{"formula": "magnesium vanadium sulfide MgV4S8", "sg": "No. 216", "case": "(001) surface plane, d_slab = 9.7 Å", "xc": "HLE16", "total magnetic moment per atom [μ_B/atom]": 0.46}
{"formula": "sodium thulium sulfide NaTmS2", "sg": "No. 166", "case": "(11-20) surface plane, d_slab = 3.9 Å", "xc": "HSE06 hybrid DFT", "total magnetic moment per atom [μ_B/atom]": 0.50}
{"formula": "VSnS2Se2", "sg": "No. 10", "xc": "r2SCAN+D3(BJ)", "total magnetic moment per atom [μ_B/atom]": 0.18}
{"formula": "intermetallic Mn2FeCo (11-20)", "sg": "No. 160", "case": "d_slab = 4.9 Å", "xc": "GGA-PBEsol", "remark": "doubtful: the cells may be in different spin or electronic states, so their differences needn't come from the stated change", "total magnetic moment per atom [μ_B/atom]": 1.06}
{"formula": "chromium zirconium sulfide Cr2ZrS4", "sg": "No. 12", "case": "(001) surface plane, d_slab = 16.2 Å", "xc": "GGA-PBEsol", "total magnetic moment per atom [μ_B/atom]": 0.84}
{"formula": "Mn3Au4", "sg": "I4/mmm", "case": "(110) surface, 9.3 Å film", "xc": "r2SCAN meta-GGA", "remark": "not the ground state", "total magnetic moment per atom [μ_B/atom]": 1.92}
{"formula": "Fe12CoNi3", "sg": "Pm-3m", "xc": "DFT-LDA", "total magnetic moment per atom [μ_B/atom]": 2.02}
{"formula": "intermetallic Pd3Ni7 (100)", "sg": "No. 12", "case": "d_slab = 19.1 Å", "xc": "GGA-PBEsol", "total magnetic moment per atom [μ_B/atom]": 0.59}